r2SCAN+rVV10 shifted to the HSE06 gap gives monoclinic Rb<sub>2</sub>HgTeS in P2<sub>1</sub>/m a zero-frequency electronic refractive index of 2.24, an electronic contribution to the dielectric constant of 5.02, a refractive index at a wavelength of 589 nm of 2.60, a long-wavelength birefringence of 0.646, an optical birefringence at 589 nm of 1.250 and a direct-transition absorption onset at α = 1 × 10⁴ cm⁻¹ of 1.76 eV.
r2SCAN shifted to the HSE06 gap gives TlPb2BrF4 in P4/mmm a zero-frequency electronic refractive index of 1.97, an electronic contribution to the dielectric constant of 3.87, a refractive index at a wavelength of 589 nm of 2.03, a long-wavelength birefringence of 0.054, an optical birefringence at 589 nm of 0.063 and an Abbe number V<sub>d</sub> of 21.
r2SCAN+U shifted to the HSE06 gap gives rhombohedral ZnMnTi2O6 in R3, no. 146 a zero-frequency electronic refractive index of 2.23, an electronic contribution to the dielectric constant of 4.99, a refractive index at a wavelength of 589 nm of 2.33, a long-wavelength birefringence of 0.129, an optical birefringence at 589 nm of 0.144 and an Abbe number V<sub>d</sub> of 17.
r2SCAN shifted to the HSE06 gap predicts that tetragonal K<sub>2</sub>TlZn<sub>2</sub>F<sub>7</sub> (potassium thallium zinc fluoride) in I4/mmm has a zero-frequency electronic refractive index of 1.61, an electronic contribution to the dielectric constant of 2.58, a refractive index at a wavelength of 589 nm of 1.62, a long-wavelength birefringence of 0.005, an optical birefringence at 589 nm of 0.007 and an Abbe number V<sub>d</sub> of 46.
r2SCAN shifted to the HSE06 gap with spin–orbit coupling gives tetragonal Pb(AsF<sub>6</sub>)<sub>2</sub> in P-4m2 a zero-frequency electronic refractive index of 1.48, an electronic contribution to the dielectric constant of 2.20, a refractive index at a wavelength of 589 nm of 1.49, a long-wavelength birefringence of 0.002, an optical birefringence at 589 nm of 0.002 and an Abbe number V<sub>d</sub> of 61.
r2SCAN+rVV10 shifted to the HSE06 gap predicts that monoclinic UGeSe<sub>4</sub> in P2/m has a zero-frequency electronic refractive index of 3.54, an electronic contribution to the dielectric constant of 12.5, a refractive index at a wavelength of 589 nm of 3.62, a long-wavelength birefringence of 1.019, an optical birefringence at 589 nm of 0.891 and a direct-transition absorption onset at α = 1 × 10⁴ cm⁻¹ of 0.97 eV.
r2SCAN+U+rVV10 shifted to the HSE06 gap predicts that triclinic WHCl<sub>6</sub> in P-1 has a zero-frequency electronic refractive index of 2.22, an electronic contribution to the dielectric constant of 4.95, a refractive index at a wavelength of 589 nm of 2.52, a long-wavelength birefringence of 0.335, an optical birefringence at 589 nm of 0.622 and a direct-transition absorption onset at α = 1 × 10⁴ cm⁻¹ of 1.50 eV.
r2SCAN shifted to the HSE06 gap gives MgVN2 in P2/c a zero-frequency electronic refractive index of 3.37, an electronic contribution to the dielectric constant of 11.4, a refractive index at a wavelength of 589 nm of 5.07, a long-wavelength birefringence of 1.233, an optical birefringence at 589 nm of 4.084 and a direct-transition absorption onset at α = 1 × 10⁴ cm⁻¹ of 1.65 eV.